Formula & Method & Remark & Result \\
\hline
Cu₃TaSe₄(110) covered by InGaSb₂(100) [zincblende (110)] & r2SCAN+rVV10 & - & separation work 0.595 J/m²; shortest interfacial contact distance 2.47 Å; interface dipole 0.156 eV \\
Sb(0001) covered by Ti₂AlN(0001) & r2SCAN+rVV10 & - & separation work 2.12 J/m²; shortest interfacial contact distance 2.62 Å; interfacial contact potential 0.672 eV \\
Nb₃Pt(111) covered by TiSi(001) & r2SCAN+rVV10 & - & separation work 4.31 J/m²; shortest interfacial contact distance 2.34 Å; interfacial contact potential -0.0555 eV \\
BaNiO₃(10-10) covered by CoF₂(101) & r2SCAN+rVV10 & - & separation work 0.738 J/m²; shortest interfacial contact distance 2.12 Å; interface dipole 2.12 eV \\
hexagonal MoTe₂(0001) covered by Zr₂N₂S(10-10), coincidence cell 2 & r2SCAN+rVV10 & - & separation work 0.266 J/m²; shortest interfacial contact distance 3.40 Å; interface dipole 0.147 eV \\
P-3m1 SrMg2Sb2(0001) on P42/mnm SnO2(100) & r2SCAN+rVV10 & - & separation work 1.10 J/m²; shortest interfacial contact distance 1.95 Å; interface dipole -2.03 eV \\
P42/nmc ZrO2(100) on Fm-3m PbSe(110) & r2SCAN+rVV10 & - & separation work 0.812 J/m²; shortest interfacial contact distance 2.36 Å; interface dipole -0.953 eV \\
MoSe₂(0001) covered by CuGaO₂(01-12), coincidence cell 2 & r2SCAN+rVV10 & - & separation work 0.464 J/m²; shortest interfacial contact distance 3.03 Å; interface dipole 0.0976 eV \\
hexagonal C(0001) covered by β-W(100), coincidence cell 2 & r2SCAN+rVV10 & - & separation work 0.958 J/m²; shortest interfacial contact distance 2.29 Å; interfacial contact potential 0.750 eV \\
Bi₂GeTe₄(0001) covered by TiN(100) & r2SCAN+rVV10 & this method failed a lab check: work of separation & separation work 0.575 J/m² \\
RbF(100) covered by Rb₂O(110), coincidence cell 2 & r2SCAN+rVV10 & - & separation work 0.326 J/m²; shortest interfacial contact distance 2.79 Å; interface dipole 0.257 eV \\
cubic TaN(100) covered by FeNi₃(100) & r2SCAN+rVV10 & - & separation work 3.19 J/m²; shortest interfacial contact distance 2.18 Å; interfacial contact potential 1.66 eV \\
AlO₂H(100) covered by Pd(100) & r2SCAN+rVV10 & this method failed a lab check: work of separation & separation work 0.661 J/m² \\
Sb₂Te₃(0001) covered by RbLaS₂(0001) & r2SCAN+rVV10 & - & separation work 0.224 J/m²; shortest interfacial contact distance 3.84 Å; interface dipole -1.87 eV \\
Xe(110) covered by LaRhO₃(100) & r2SCAN+rVV10 & - & separation work 0.194 J/m²; shortest interfacial contact distance 3.39 Å; interface dipole 0.309 eV \\
TiO₂(101) (P4₂/mnm) covered by Ca₅P₃O₁₂F(10-11) & r2SCAN+rVV10 & - & separation work 0.898 J/m²; shortest interfacial contact distance 1.97 Å; interface dipole -1.31 eV \\